Crystal & Space group & Case & Theory & Remark & Result \\
\hline
a-SiO₂ slab with 4.1 surface OH per nm² & - & RuO4 adsorbed on a full inhibitor layer of CF3COOH (bound by CF3COOH + OH* → C2O2F3* + H2O; 3.4 per nm²), cell footprint 1.45 nm² & HSE06-D3(BJ)//r²SCAN+rVV10 & not checked against measurements; one patch of a glass that a learned potential made; the slab has a lower form & adsorption energy for molecular (undissociated) adsorption, negative if favourable -0.39 eV \\
reaction Pt(CH3)2(cod)(g) + 2 SiH3Cl(g) → PtSi(s) + SiCl2(g) + 4 C2H2(g) + 5 H2(g) + 2 CH3(g) & - & cod: 1,5-cyclooctadiene & rev-vdW-DF2 & this method missed its lab check, putting depositions too far uphill & electronic energy of reaction 12.83 eV; Gibbs reaction energy at 200 °C, all gases at 1 bar each 5.21 eV; Gibbs reaction energy at 300 °C, all gases at 1 bar each 3.87 eV; Gibbs reaction energy at 400 °C, all gases at 1 bar each 2.51 eV \\
one H trapped in an O vacancy in amorphous InGaZnO₄ & - & charge +1, with H bonded to Zn at 1.71 Å, Ga at 1.86 Å, Zn at 2.02 Å, and 2.44 Å from the nearest O & DFT (r2SCAN) & a learned potential made the glass; this method's wavenumbers just missed their lab check & top harmonic frequency among the H vibrations 1394 1/cm; Bader charge on H -0.47 e \\
Mo(111)/Pca2_1-ZrO₂(111)/Mo(111) junction in short circuit & - & 6-cation-plane slab, molybdenum in the bcc structure strained in plane to fit the ferroelectric, abrupt interfaces, no domain walls, polarization taken relative to the cubic CaF2-type phase & r²SCAN+rVV10 & not checked against measurements; the electrode is strained by up to 6.8% & electric field in the film perpendicular to the interfaces (positive in the polarisation direction) 2.4 MV/cm \\
V_N near the Si₄O₅N₂/Si(001) interface & - & a-Si₄O₅N₂ side, 0.1 Å from interface 2, site with 3 Si nearest neighbors & DFT (r2SCAN) & one site in one model; shallow levels aren't counted; the defect moves or rebonds away from this site; includes a wider rearrangement of the stack & thermodynamically stable charge state with the Fermi level at the Si valence band maximum 1 e; defect charge state with the Fermi level at the Si conduction band edge -1 e \\
polycrystalline bcc W interconnect line with no liner & - & trench twice as deep as wide, 295 K, diffuse (p = 0) walls, grain length equal to conductor width & r²SCAN + a Boltzmann-Landauer line model & not checked against measurements; some of the line model's inputs missed their lab checks; the comparison may favor copper & ratio of line resistance to that of Cu with a 2 nm liner, 10 nm trench 1.23; ratio of line resistance to that of Cu with a 2 nm liner, 20 nm trench 2.12; ratio of line resistance to that of Cu with a 2 nm liner, 50 nm trench 2.72 \\
first intermediate in the aqueous cleavage of the Si-O bond of Si(OH)F2-OSiH3 (a cluster model of SiO2) by HO2⁻ (keeping its O-O bond) & - & 3 further explicit waters, etchant at 1 mol/L, associative path; at this point: adduct & B3LYP-D4/C-PCM & - & r(Si–O_leaving) 1.682 Å \\
isolated slab with 3 metal-atom layers built from bulk ferroelectric Pca21 ZrO₂ in the (011) orientation & - & polar axis along c, clean surfaces, labeled by the as-cut polarization & LDA on r²SCAN+rVV10 geometries & not checked against measurements; the film left that phase as it relaxed, and what it became depends on the search & slab energy in excess of the bulk crystal divided by the total area of both surfaces 1.609 J/m²; ΔE vs. bulk monoclinic (P21/c) 1306.8 meV per cation; vacuum-level shift on going from the negatively to the positively polarised face -1.23 eV \\
gaseous AlBr3(CO) & - & - & PBE0-D3(BJ) & - & permanent dipole moment 2.69 D; HOMO energy level -8.32 eV; calculated E_gap (HOMO-LUMO) 5.54 eV; vibrational zero-point energy 29.0 kJ/mol; molar entropy under standard conditions of pressure, 298 K 405 J/(mol K); harmonic wavenumber of the most intense infrared absorption 482 1/cm \\
bare Cu2O(111) & - & ordered monolayer of the amine C4H11N (R-NH2 → RNH2*, R = butyl), 3.23 molecules per nm², 1 per cell & rev-vdW-DF2 & a non-stoichiometric surface may be more stable; includes a rearrangement of the surface & n(gauche) for the tail bonds 0 per cell; average number of bonds to the surface 1 per molecule; molecule–substrate bond length d(N–Cu) 1.94 Å \\
polar o-phase of ZrO₂ (Pca2_1) with Si substituting 3.12% of the cations and 3.12% of the O sites left vacant without charge compensation & - & fully relaxed (zero stress), one Zr₃₁SiO₆₂ SQS realization, single ferroelectric domain, Voigt axes 1 ∥ long lattice vector and 3 ∥ P counted from fluorite & r²SCAN+rVV10 & not checked against measurements & C11 353 GPa; C22 372 GPa; C33 343 GPa; C23 126 GPa; C13 109 GPa; C12 144 GPa \\
gas-phase electron-impact dissociative ionization ScO(OH) + e⁻ → OH⁺ + ScO + 2e⁻ & - & - & PBE0-D3(BJ)//ωB97X-D3(BJ) & not checked against measurements & thermodynamic energy threshold E_thr at 0 K 17.55 eV \\
o-HfO₂(100) on a-SiO₂ & - & O atom (bonded to 4 Hf at 2.09 to 2.26 Å; 5.3 Å into the orthorhombic HfO2 from the interface) in a stack & hybrid DFT (HSE06) & one small model of the interface & ground-state intrinsic atomic orbital charge q_IAO of O -0.77 e \\
wurtzite BeO & P63mc & interstitial Ru & DFT (r2SCAN) & the spin is unsure; a lower state may be missing & unpaired electron number in the q = -1 state 1; unpaired electron number in the q = -2 state 0.0; unpaired electron number in the q = -4 state 0.0; μ_Ru in the PAW sphere at defect charge state q = +5 1.95 μB; μ_Ru in the PAW sphere at defect charge state q = +4 1.40 μB; μ_Ru in the PAW sphere at defect charge state q = +3 0.78 μB \\
Ru at the Σ3 symmetric tilt boundary with (112) boundary plane and [11̄0] tilt axis in fcc Rh & - & 0.71 nm² per solute atom & DFT (r2SCAN) & not checked against measurements & surface binding energy of the solute relative to a substitutional site in bulk Rh, negative for binding, at the most stable site on either fracture surface -0.05 eV \\
InGaZnO4 (R3m) with W on 11.1% of the Ga sites (1.4×10²¹ cm⁻³) & - & crystal with Ga and Zn in separate layers, periodic array of neutral dopants, at the undoped r2SCAN lattice, site symmetry m, no spin-orbit coupling & HSE06 on r²SCAN geometries & not checked against measurements; another form is close in energy, and other methods may prefer it & calculated centre of gravity of the majority-spin impurity band in the band gap above the top of the valence band 2.63 eV; calculated onset of the in-gap majority-spin impurity band (VBM set to zero) 2.61 eV; calculated energy from the top of the valence band to the top of the majority-spin impurity band within the bandgap 2.66 eV; occupancy of the majority-spin in-gap impurity band 100 %; W character of the majority-spin in-gap impurity band 72 %; fraction of the majority-spin in-gap impurity band localized on the nearest neighbors of W 19 % \\
gas-phase ligand exchange SiH3N(CH3)2 + Al(CH3)3 → SiH3CH3 + Al(N(CH3)2)(CH3)2 & - & - & r²SCAN-D4//ωB97X-D3(BJ) & not checked against measurements & ΔH_rxn at 298 K -52.4 kJ/mol \\
cubic rocksalt (B1) GaN with zinc and zirconium substituting 4.17% and 4.17% of the cations, respectively & - & σ = 0, single SQS configuration, Ga₄₄Zn₂Zr₂N₄₈ & r²SCAN+rVV10 & this method missed its lab check & total energy difference with respect to the wurtzite phase 795.9 meV per formula unit \\
c-silicon & - & Cl in an interstitial position neighboring substitutional S (Clᵢ–S_Si), charge 0, spin 1/2, about Cs symmetry, nucleus: Si with 4 Si at 2.35 to 2.36 Å, 5.61 Å from the atom with the most spin, mean of 2 alike & PBEsol on HSE06 geometries & the isotropic part lacks core polarization & isotropic hyperfine constant a(²⁹Si) -35.1 MHz; ²⁹Si anisotropic hyperfine parameter b (with A∥ = a + 2b) -1.51 MHz \\
bare α-Al2O3(0001) & - & C atom (bonded to 2 H, O and C; one of 4 alike) of intact adsorbed Si(OEt)4, coverage 0.73 per nm² & PBEsol ΔSCF on r²SCAN+rVV10 geometries & its lab check passed, but had no case like this & BE(C 1s) relative to E_vac of the surface prior to adsorption (single-line experimental calibration) 292.05 eV \\
e + HfCl₂(NH₂)₂ → Cl + HfCl(NH₂)₂+ + 2e (dissociative ionization, gas phase) & - & - & ωB97M-V//ωB97X-D3(BJ) & not checked against measurements & thermodynamic energy threshold E_thr at 0 K 11.82 eV \\
amorphous InGaZnO_x (In/Ga/Zn molar ratio 2/1/3) & - & O atom (bonded to 1 In and 2 Ga; 3.24 Å from the defect) at interstitial H (charge -1; as H on metal; nearest metals In at 1.7 Å, Ga at 2.6 Å, Zn at 2.7 Å, Ga at 2.8 Å and Zn at 3.1 Å) & LAK on r²SCAN geometries & such values missed their lab check; a learned potential made the glass; usually not the lowest form at this charge; includes a lasting rearrangement of the glass & C_Q (e²qQ/h) of ¹⁷O 4.40 MHz \\
amorphous InGaZnO_x (In/Ga/Zn molar ratio 10/1/1) & - & O atom (neighbours Ga at 1.92 Å (which has 5 O), In at 2.05 Å (5 O), In at 2.13 Å (5 O)), quenched, defect-free, sample ID 2, 1 eV broadening applied, energy calibrant: measured ZnO peak & r²SCAN with half a core hole & not checked against measurements; a learned potential made the glass & O K-edge absorption cross section at the 1st of 4 peaks 1.00 Mb; O K-edge absorption cross section at the 2nd of 4 peaks 0.85 Mb; σ_abs at the 3rd of 4 O K-edge peaks 0.73 Mb; σ_peak (O K-edge, peak 4 of 4) 0.50 Mb \\
the product complex of the gas-phase abstraction InCl3 + SiH3 → InCl2 + SiH3Cl & - & doublet & PBE0-D3(BJ)//ωB97X-D3(BJ) & not checked against measurements & 298 K enthalpy referenced to the isolated reactants -122.6 kJ/mol \\